Computed values

Calculations on WMoS4 in P-6m2 with PBE+U+D3(BJ) yield an atomic volume of 17.4 Å3/atom.